crystal  space group  method  electronic DOS in a window of about ±0.4 eV centered on the Fermi energy [states/eV per atom]
ordered NbW$_{0.5}$Mo$_{0.5}$S$_{4}$  No. 25  r2SCAN+D3(BJ)  0.401